Simulation summary

monoclinic C₆H₆Se₄ (P2₁) was studied in r2SCAN+D3(BJ), where its cell volume per atom equals 13.9 Å^3/atom.
hexagonal Lu₂AsTe (P-6m2) was studied in r2SCAN+SOC, where its calculated Eg equals 0.00 eV.